RPBE gives Mn diffusion along the Σ27 (115)[1-10] symmetric tilt grain boundary in fcc Cu (remark: the same calculation in r2SCAN missed its lab check; may depend on the cell's width) a change in diffusion activation energy from bulk to boundary (direction of lowest activation energy) of -0.29 eV and an effective boundary activation energy with segregation, Qgb + E_seg, minus the bulk activation energy (lowest-Q direction) of -0.47 eV.
r2SCAN predicts that Cu diffusion along the Σ7 (21-30)[0001] symmetric tilt grain boundary in hcp Ru (remark: this method missed its lab check; may depend on the cell's width) has a change in diffusion activation energy from bulk to boundary (direction of lowest activation energy) of -2.53 eV and an effective boundary activation energy with segregation, Qgb + E_seg, minus the bulk activation energy (lowest-Q direction) of -3.21 eV.
RPBE gives O diffusion along the Σ7 (321)[-111] symmetric tilt grain boundary in bcc Mo (remark: the same calculation in r2SCAN missed its lab check; the path in the bulk is nearly flat, and its top is unsure) a change in diffusion activation energy from bulk to boundary (direction of lowest activation energy) of 0.34 eV and an effective boundary activation energy with segregation, Qgb + E_seg, minus the bulk activation energy (lowest-Q direction) of -1.89 eV.